Computed values

compound & system & method & remark & result \\
\hline
hydroxylated α-Al2O3(0001) (15.3 bridging OH/nm²) & Mg atom (bonded to 3 O of the surface) of the adsorbed product of the step O-H* + O-Mg(C5H5)* → (O)2Mg* + CpH (earlier: MgCp2 binds at O-H and loses Cp as CpH), coverage = 0.73/nm2 & PBEsol ΔSCF on r²SCAN+rVV10 geometries & its lab check passed, but had no case like this; its calibration, in a metal, may not carry over; the product may have lower forms & core-level Mg 2p3/2 binding energy (from the vacuum level of the adsorbate-free surface, calibrated to one measured line) 53.84 eV \\
bare NiAl(110) & Mg atom (bonded to 5 C, and to 2 Ni and Al of the surface) of adsorbed MgCp2 (with a ligand detached from its metal), coverage 1.08 per nm² & PBEsol ΔSCF on r²SCAN+rVV10 geometries & its lab check passed, but had no case like this; partly dissociated, with a bond stretched by over 18%; its calibration, in a metal, may not carry over & core-level Mg 2p3/2 binding energy (from the Fermi level, calibrated to one measured line) 50.26 eV \\
MgO(100) (clean surface) & surface Mg atom (bonded to 5 O, and to N of the adsorbate; 0.2 Å above the adsorbate-free surface's top heavy atom; one of 3 alike) beside intact adsorbed Zr(NMe2)4, coverage = 0.71/nm2 & r²SCAN ΔSCF on r²SCAN+rVV10 geometries & its lab check passed, but had no case like this; its calibration, in a metal, may not carry over & core-level Mg 2p3/2 binding energy (from the vacuum level of the adsorbate-free surface, calibrated to one measured line) 53.50 eV \\